Ba₃PdIn (C2/m); DFT-r2SCAN; resistivity times mean free path along worst axis: 91.2 ×10⁻¹⁶ Ω m²; spin polarisation of current: -4 %
Fe6Co (C2/m); DFT-r2SCAN; resistivity times mean free path along worst axis: 11.2 ×10⁻¹⁶ Ω m²; spin polarisation of current: 61 %
Ca₂Sc₃Bi₄ (P2₁/c); r2SCAN+rVV10; resistivity times mean free path along worst axis: 101 ×10⁻¹⁶ Ω m²; spin polarisation of current: 91 %
ScNi₄As₂ (P4₂/mnm); DFT-r2SCAN; resistivity times mean free path along worst axis: 24.3 ×10⁻¹⁶ Ω m²
LaYCu₂GeSi (P3m1); DFT-r2SCAN; resistivity times mean free path along worst axis: 60.4 ×10⁻¹⁶ Ω m²
NiRhTe₄ (C2/m); r2SCAN+rVV10; resistivity times mean free path along worst axis: 32.2 ×10⁻¹⁶ Ω m²
Ta2V3Cu (P63/mmc); DFT-r2SCAN; resistivity times mean free path along worst axis: 16.4 ×10⁻¹⁶ Ω m²
ScRhGaAl₄ (P4/mmm); DFT-r2SCAN; resistivity times mean free path along worst axis: 21.1 ×10⁻¹⁶ Ω m²
Sr₂RhAg (Amm2); DFT-r2SCAN; resistivity times mean free path along worst axis: 102 ×10⁻¹⁶ Ω m²
CeCoGa (C2/m); DFT-r2SCAN; resistivity times mean free path along worst axis: 32.5 ×10⁻¹⁶ Ω m²
LaPt₂Ga₃ (Cmcm); DFT-r2SCAN; resistivity times mean free path along worst axis: 30.3 ×10⁻¹⁶ Ω m²
NbNiZn (P6̄2m); DFT-r2SCAN; resistivity times mean free path along worst axis: 52.4 ×10⁻¹⁶ Ω m²
Pa₂MoSi₂ (P4/mbm); DFT-r2SCAN; resistivity times mean free path along worst axis: 17.8 ×10⁻¹⁶ Ω m²
K3Ag2CrF9 (P-3m1); r2SCAN+U; resistivity times mean free path along worst axis: 270 ×10⁻¹⁶ Ω m²; spin polarisation of current: -100 %
SrAg4As2 (R-3m); DFT-r2SCAN; resistivity times mean free path along worst axis: 143 ×10⁻¹⁶ Ω m²
BaLa₃Ru (Pmmm); DFT-r2SCAN; resistivity times mean free path along worst axis: 30.3 ×10⁻¹⁶ Ω m²
Ca₂LaGa₃ (Cmmm); DFT-r2SCAN; resistivity times mean free path along worst axis: 23.0 ×10⁻¹⁶ Ω m²
Zn₂In₃ (P6₃/mmc); DFT-r2SCAN; resistivity times mean free path along worst axis: 13.3 ×10⁻¹⁶ Ω m²
ScRhGa (P6̄2m); DFT-r2SCAN; resistivity times mean free path along worst axis: 24.5 ×10⁻¹⁶ Ω m²
Sc4RhPd2 (R-3m); DFT-r2SCAN; resistivity times mean free path along worst axis: 21.6 ×10⁻¹⁶ Ω m²
LaCo₂GaN (Cmcm); DFT-r2SCAN; resistivity times mean free path along worst axis: 60.1 ×10⁻¹⁶ Ω m²
Mn₃FeRh₄ (Pmmm); DFT-r2SCAN; resistivity times mean free path along worst axis: 73.1 ×10⁻¹⁶ Ω m²
Pd₈Pt₂Sb (C2/m); DFT-r2SCAN; resistivity times mean free path along worst axis: 15.2 ×10⁻¹⁶ Ω m²
Mg₃IrAg₂ (Cmmm); DFT-r2SCAN; resistivity times mean free path along worst axis: 15.0 ×10⁻¹⁶ Ω m²